Calculated properties

With PET-OMat-S+D3(BJ) (machine-learned potential), we obtain for BPO4 (#4) (15 GPa) a H − H(P3121) of 75.13 meV per atom.